Calculated properties

PET-MAD-S 1.6 (machine-learned potential) gives IrPtGe2 [Pmc21] (remark: without LO-TO splitting) a highest zone-center phonon of 248 cm-1. MACE-MPA-0 (machine-learned potential) predicts that NiAgAl₂ [R3m, No. 160] (remark: without LO-TO splitting) has a highest zone-center phonon of 306 cm-1. PET-OMat-S (machine-learned potential) predicts that HfZr2CN2 [P-3m1] (remark: without LO-TO splitting) has a highest zone-center phonon of 589 cm-1. MACE-MPA-0+D3(BJ) (machine-learned potential) predicts that W₃MoS₆Se₂ [Cm, No. 8] (remark: without LO-TO splitting) has a highest zone-center phonon of 426 cm-1. MACE-MPA-0 (machine-learned potential) gives CsSrCl3 [Cmcm] (remark: without LO-TO splitting) a highest zone-center phonon of 219 cm-1. PET-OMat-S (machine-learned potential) gives MnSb₄ [C2/m, No. 12] (remark: without LO-TO splitting) a highest zone-center phonon of 250 cm-1. EAM (force field) predicts that Fe₂Co₃Al [P4/mmm, No. 123] (remark: without LO-TO splitting) has a highest zone-center phonon of 321 cm-1. PET-OMAD-S+D3(BJ) (machine-learned potential) gives Sn₅S₃Se₇ [Cm, No. 8] (remark: without LO-TO splitting) a highest zone-center phonon of 292 cm-1.